DFT results

When the reaction [CH2O3S]H* + RuO4 → [CH2O3S]ORuO2(OH)* at a full inhibitor layer of methanesulfonic acid (bound by MeSO3H + NH2* → CH3SO3* + NH3; 3.4 per nm²), less one molecule per cell, on amorphous Si3N4 with 4.3 NH2 and 4.3 NH per nm² (1.16 nm² cell) is calculated with r²SCAN+rVV10 (remark: an unconfirmed saddle; one patch of a glass that a learned potential made; the slab has a lower form), the transition-state H–O distance (reacting atoms) is 1.10 Å, the transition-state C–O distance (reacting atoms) is 2.13 Å and the transition-state C–H distance (reacting atoms) is 1.52 Å.
We ran r²SCAN+rVV10 on the reaction [C2HN3]H* + RuO4 → [C2HN3]ORuO2(OH)* at a full inhibitor layer of 1,2,4-triazole (bound by triazole → C2H2N3* + ½ H2; 5.6 per nm²) on clean (100) surface of TiN (1.78 nm² cell) and found that its transition-state H–O distance (reacting atoms) is 1.90 Å, its transition-state C–O distance (reacting atoms) is 1.51 Å and its transition-state C–H distance (reacting atoms) is 1.12 Å.
We ran r²SCAN+rVV10 on the reaction O-H* + HfCp(OMe)3 → O-Hf(C5H5)(OMe)2* + MeOH (HfCp(OMe)3 = (cyclopentadienyl)trimethoxohafnium) at a full inhibitor layer of bis(dimethylamino)dimethylsilane (bound by SiMe2(NMe2)2 + H* → SiC4H12N* + C2H7N; 1.7 per nm²) on non-crystalline HfO2 with 6.7 surface OH groups per square nanometer (1.19 nm² cell) (remark: includes a rearrangement of the surface; one patch of a glass that a learned potential made) and found that its shorter of the two reacting H-O distances at the TS is 1.11 Å, its longer of the two reacting H-O distances at the TS is 1.32 Å, its shorter of the two reacting Hf-O distances at the TS is 2.06 Å and its longer of the two reacting Hf-O distances at the TS is 2.25 Å.
We ran r²SCAN+rVV10 on the reaction [C6H5N]H* + Hf(OtBu)4 → [C6H5N]Hf(OtBu)3* + tBuOH (Hf(OtBu)4 = tetrakis(tert-butoxo)hafnium) at a full inhibitor layer of aniline (bound by aniline → C6H6N* + ½ H2; 1.9 per nm²) on bare (0001) face of ruthenium (1.57 nm² cell) and found that its transition-state H–O distance (reacting atoms) is 1.19 Å, its transition-state Hf–N distance (reacting atoms) is 2.21 Å, its transition-state N–H distance (reacting atoms) is 1.35 Å and its transition-state Hf–O distance (reacting atoms) is 2.24 Å.
When the reaction O-H* + RuO4 → O-RuO3(OH)* at a full inhibitor layer of CF3COOH (bound by CF3COOH + OH* → C2O2F3* + H2O; 3.4 per nm²) on non-crystalline SiO2 with 4.1 surface OH groups per square nanometer (1.45 nm² cell) is calculated with r²SCAN+rVV10 (remark: one patch of a glass that a learned potential made; the slab has a lower form), the shorter of the two reacting H-O distances at the TS is 1.06 Å, the longer of the two reacting H-O distances at the TS is 1.41 Å and the transition-state Ru–O distance (reacting atoms) is 2.38 Å.